{"formula": "dication [In(C6H8N3O2)(H2O)3]²⁺ in water", "case": "octahedral, singlet, ligand bound by 1 amine N, 1 carboxyl O and 1 ring N, protonated at ring N; ligand, in any protonation state: L-histidinate", "xc": "B3LYP-D4/C-PCM with no outer waters", "bond distance between the indium centre and the carboxyl O donor atom [angstrom]": 2.186, "d(In–N_ring) [angstrom]": 2.202, "indium–amine nitrogen bond length [angstrom]": 2.241, "r_min(In–O_water) [angstrom]": 2.217, "longest In–OH2 bond length [angstrom]": 2.237}
{"formula": "dication [In(C3H6NO3)(H2O)4]²⁺ in water", "case": "octahedral, singlet, ligand bound by 1 amine N and 1 carboxyl O, protonated at alcohol O; ligand, in any protonation state: L-serinate", "xc": "B3LYP-D4/C-PCM with no outer waters", "bond distance between the indium centre and the carboxyl O donor atom [angstrom]": 2.150, "indium–amine nitrogen bond length [angstrom]": 2.239, "r_min(In–O_water) [angstrom]": 2.206, "longest In–OH2 bond length [angstrom]": 2.233}
{"formula": "[In(C4H5O4)(OH)(H2O)4]+ in aqueous media", "case": "octahedral, singlet, ligand bound by 1 carboxyl O, protonated at carboxyl O; ligand, in any protonation state: succinate", "xc": "B3LYP-D4/C-PCM with no outer waters", "bond distance between the indium centre and the carboxyl O donor atom [angstrom]": 2.169, "d(In–OH) [angstrom]": 2.102, "r_min(In–O_water) [angstrom]": 2.221, "longest In–OH2 bond length [angstrom]": 2.242}
{"formula": "aqueous [In(C8H5O4)(OH)(H2O)4]⁺", "case": "octahedral, singlet, ligand bound by 1 carboxyl O, protonated at carboxyl O; ligand, in any protonation state: phthalate", "xc": "B3LYP-D4/C-PCM with no outer waters", "bond distance between the indium centre and the carboxyl O donor atom [angstrom]": 2.163, "d(In–OH) [angstrom]": 2.050, "r_min(In–O_water) [angstrom]": 2.237, "longest In–OH2 bond length [angstrom]": 2.283}